Calculations on TiWAl4 (space group Amm2) with PET-OMat-S (machine-learned potential) yield a bulk modulus of 124 GPa.
Calculations on In₈Al₂P₆SbAs₃ (space group Pm) with DFT-LDA yield an energy of mixing from In4AlP3As2 and In4AlP3Sb2 in the R3m structure of -0.251 meV/atom.
Calculations on cobalt tantalate (001) (space group P4₂/mnm) (9.0 Å film) with HSE06 hybrid DFT yield an electron affinity of 3.88 eV.
With DFT (PBEsol), we obtain for nitrogen at the oxygen position (site 6 of 6) in K₃TaNb₂O₉ (space group Cm) (5.56% N) a net spin moment of the cell of 1.003 μB and a largest spin moment on one atom of 0.416 μB.